Computed values

When Zn4S2SeTe in Pm is calculated with GGA-PBEsol, the enthalpy of formation is -0.64 eV/atom.